Simulation summary

crystal  space group  functional  a-axis Seebeck coefficient αa (undoped, T = 300 K) [uV/K]  a-axis Seebeck coefficient αa (undoped, T = 600 K) [uV/K]  a-axis Seebeck coefficient αa (undoped, T = 900 K) [uV/K]  c-axis Seebeck coefficient αc (undoped, T = 300 K) [uV/K]  c-axis Seebeck coefficient αc (undoped, T = 600 K) [uV/K]  c-axis Seebeck coefficient αc (undoped, T = 900 K) [uV/K]
Sc2Rh5SiB2  P4/mbm  HSE06 with spin–orbit coupling  -7  -18  -27  -10  -18  -25